{"formula": "γ-TiAl", "sg": "P4/mmm", "case": "neutral Ti monovacancy, supercell of 32 atoms", "xc": "vdW-DF-cx", "DOS within ~0.4 eV of EF [states/eV per atom]": 0.905}
{"formula": "GeSi5N8", "sg": "I-4", "case": "neutral Si monovacancy (site 2 of 2), supercell of 28 atoms", "xc": "revPBE", "cell spin magnetic moment [μ_B]": 4, "max. atomic spin moment ms [μ_B]": 0.540}